Computed values

Calculations on the (21-30) surface of soluble anhydrite (calcium sulphate) [No. 180] with r2SCAN meta-GGA yield a surface energy σ of 0.46 J/m^2.
Calculations on cobalt(II) chromate (CoCrO4) [No. 63] with HSE06, on the structure from r2SCAN+U, of the electrons alone, at long wavelengths yield a RI of 2.145 and an optical birefringence of 0.206.